Computed values

| Crystal | Space group | System | Method | Remark | Result |
|---|---|---|---|---|---|
| orthorhombic Nb3 Pd1 | No. 65 | (010) surface, 8.7 Å thick film | r2SCAN | - | calculated band gap Eg 0.00 eV |
| orthorhombic Al2 B3 Ga3 P8 | No. 16 | - | DD-RSH-CAM | - | calculated widest band gap in the vicinity of the Fermi level 1.558 eV; calculated energy gap between occupied and unoccupied states 1.558 eV |
| 211 MAX phase Ta2AlC | - | Si_{C}, 1-in-8 replacement | r2SCAN | - | D(E) averaged from about 0.4 eV below to about 0.4 eV above EF 0.317 states/eV per atom |
| tetragonal As2 Cs1 Rh2 | No. 139 | - | vdW-DF | doubtful: it includes the strain energy of another functional's geometry | formation energy from the elements -0.55 eV/atom |
| VHf3NbC5 | Imm2 | - | HSE06 | - | calculated band gap Eg 0.00 eV |
| tetragonal Ni4 Rh1 | No. 87 | (100) surface, 8.4 Å thick film | PBEsol | - | magnetization M 0.75 μB/atom |
| Nb4NiInC2 | P-6m2 | (11-20) surface, 6.2 Å film | SG4 | doubtful: it includes the strain energy of another functional's geometry | surface energy 2.56 J m-2 |
| rhombohedral Hf1 S2 | No. 166 | - | LDA | - | hole effective mass mh* harmonically averaged over directions 0.352 m0 |
| tetragonal Sn4 Ta1 Ti1 | No. 140 | Bi_{Ta}, 1-in-4 replacement | rev-vdW-DF2 | doubtful: it includes the strain energy of another functional's geometry | substitution energy 1.07 eV |
| rhombohedral Al1 In1 O3 | No. 146 | Vac_{Al}^0 (site 1 of 2), 40-atom simulation cell | DD-RSH-CAM | - | calculated energy gap between occupied and unoccupied states 3.268 eV; cell spin magnetic moment 3 Bohr magnetons; highest spin magnetic moment among all atomic sites 0.749 Bohr magnetons |
| Na2LiRh3S6 | R-3 | - | HSE12s | doubtful | CBM effective mass 0.41 m0 |
| hexagonal Au3 Zn1 | No. 187 | - | HSE06 | doubtful | D(E) averaged from about 0.4 eV below to about 0.4 eV above EF 0.335 states/eV per atom |
| monoclinic Ag2 Cr2 S6 Sb1 | No. 12 | (010) surface, 5.4 Å thick film | r2SCAN | - | electron affinity (EA) 5.02 eV |
| orthorhombic O3 Si1 Zn1 | No. 30 | (010) surface, 3.6 Å thick film | r2SCAN | - | electron affinity (EA) 3.52 eV |
| hexagonal As1 Bi1 K4 Na2 | No. 187 | Se_{Bi}, 1-in-4 replacement | PBEsol | - | substitution energy -1.15 eV |
| rhombohedral Hf2 N4 Nb1 Ti1 | No. 160 | (11-20) surface, 6.2 Å thick film | r2SCAN+D3(BJ) | - | E_vac − EF 3.32 eV |
| tetragonal In3 La1 Sc2 | No. 123 | - | PBEsol | - | lowest ω_opt(Γ) (< 0 if imaginary) 72.44 1/cm |
| beta-CuCNS | No. 160 | Al_{Cu}, 1-in-8 replacement | HSE06 | - | substitution energy 2.79 eV |
| Zr4Sb2AsP | P-3m1 | neutral As vacancy, 32-atom cell | r2SCAN | - | average outward displacement of the defect's nearest neighbors -0.019 Å; largest displacement of a host atom 0.074 Å |
| orthorhombic Fe1 Pb1 Sn1 | No. 46 | - | PBEsol | - | volume per atom 19.7 A^3/atom |
| rhombohedral Ga8 N1 P7 | No. 146 | P_{Ga}^0 (site 1 of 4), 32-atom simulation cell | r2SCAN | doubtful: the result may have an error that comes from the set-up or the analysis | average outward displacement of the defect's nearest neighbors -0.018 Å |
| Sr4Ca3Au2 | C2/m | (010) surface, 4.1 Å film | PBEsol | - | E_vac − EF 2.53 eV |
| tetragonal Ca1 La2 Mg1 | No. 123 | Ta_{Ca}, 1-in-8 replacement | PBEsol | - | D(E) averaged from about 0.4 eV below to about 0.4 eV above EF 1.255 states/eV per atom |
| orthorhombic As1 Hf1 Rh1 | No. 62 | Ga_{As}, 1-in-8 replacement | optB88-vdW | doubtful: it includes the strain energy of another functional's geometry | substitution energy 0.47 eV |